First-principles data

RbZnSb (#187)
functional: HSE06 hybrid DFT
remark: doubtful: it includes the strain energy of another functional's geometry
formation enthalpy: -0.46 eV atom⁻¹

MgPb3S2Se2 (Pmm2)
functional: HSE06 hybrid DFT
formation enthalpy: -0.75 eV atom⁻¹

SrAu₂PdGe (#44)
functional: DFT-LDA
remark: doubtful: it includes the strain energy of another functional's geometry
formation enthalpy: -0.53 eV atom⁻¹

PSF₃ (#31)
functional: r2SCAN+D4
formation enthalpy: -2.14 eV atom⁻¹